{"compound": "SiO2 on Si(001) under 1.5% biaxial tension", "system": "Si atom (bonded to 1 O at 1.66 Å and 2 Si at 2.30 to 2.34 Å; 1.4 Å from the defect's centre; 0.9 Å into the Si from the interface) at an O vacancy (charge 0; 0.3 Å into the Si from the interface) in a stack", "method": "r²SCAN ΔSCF on HSE06 geometries", "remark": "atoms' shifts narrowly missed their lab check; one small model of the interface; the frozen core made Si's shifts 12% too large in test molecules", "core-level Si 2p binding-energy shift (relative to the mean line inside the Si without the defect) [eV]": 0.86}